Cd1 Na2 S3 Se1 Si1 (space group Cmm2); PET-OMat-S (machine-learned potential); ΔEf -0.9 eV atom⁻¹
Hg6SSe2Te3 (space group Pmm2); DFT (PBEsol); ΔEf -0.2 eV atom⁻¹
Ag3 In1 Sb2 (space group Cmcm); MS-B86bl (remark: doubtful: it includes the strain energy of another functional's geometry); ΔEf 0.0 eV atom⁻¹
Fe1 N5 Nb3 Zr1 (space group Imm2); DFT (PBEsol); ΔEf -1.1 eV atom⁻¹
Ca2 Rh1 (space group Pnma); DFT (PBEsol); ΔEf -0.3 eV atom⁻¹
Al1 Cu1 Ti4 (space group P4/mmm); AM05 (remark: doubtful: it includes the strain energy of another functional's geometry); ΔEf -0.2 eV atom⁻¹
Au2 Mg1 (space group P63/mmc); DFT (PBEsol); ΔEf -0.5 eV atom⁻¹
Ge1 N8 Si4 Sn1 (space group I-4); rSCAN; ΔEf -0.8 eV atom⁻¹